* reaction of [TaOCl(OH)₃(H₂O)]⁻ with Cl⁻ and H⁺ in water to give [TaCl₂(OH)₄]⁻ and H₂O: LC-ωPBE-D3(BJ)/SMD//B3LYP-D4 with no outer waters and a literature proton hydration energy (remark: not checked against measurements, and ωB97M-V/SMD's mean absolute error on binding constants is 8.1 log units) log K value for the reaction at 25 °C 10.3
* the aqueous equilibrium [VO2(H2O)4]⁺ + C2H2O4 ⇌ [VO(C2HO4)(OH)(H2O)2]⁺ + 2 H2O, ligand, in any protonation state: oxalate: ωB97M-V/C-PCM//B3LYP-D4 with no outer waters (remark: not checked against measurements, and ωB97M-V/SMD's mean absolute error on binding constants is 8.1 log units) log K value for the reaction at 25 °C -2.3